DFT-r2SCAN gives the Ba1 Gd1 O3(101̄0) surface (R3̄c, No. 167) (3.6 Å film) (remark: doubtful: the cells may differ in a second way, such as a distortion that only some of them made, so their differences needn't come from the stated change) a CBM depth below vacuum of 3.50 eV.
DFT-r2SCAN predicts that C_N (site 2 of 4) in Al3 Ga5 N4 P4 (R3m, No. 160) (1 in 12) has a calculated energy gap between occupied and unoccupied states of 0.000 eV.
DFT-HSE06 predicts that neutral Al_Au (8-fold site) in Al1 Au3 Ca2 Zn4 (P4̄m2, No. 115) (30-atom cell, from the pure elements) (remark: doubtful: it includes the strain energy of another functional's geometry) has a ΔEf of 0.51 eV.
PET-OMat-S (machine-learned potential) predicts that Fe5 Ga1 Ir6 (C2/m, No. 12) (remark: not the ground state) has a ΘD (elastic) of 445.4 K.
DFT-HSE06 predicts that the (110) surface of MgY2Ag (P4/mmm) (5.2 Å film) has a vacuum work function of 3.50 eV.
r2SCAN+SOC predicts that the ordered Ba₀.₅Sr₀.₅(101̄0) surface (P3̄m1, No. 164) (14.7 Å film) has a calculated band gap of 0.00 eV.
DFT-r2SCAN predicts that C_B in B2 Ca1 In1 O6 (R3̄, No. 148) (1 in 8) has a ΔE_sub of 0.59 eV.
MGGAC gives Be1 Cr1 S7 Y3 (P6₃, No. 173) (remark: not the ground state) a maximum atom-resolved spin moment of 2.964 μ_B.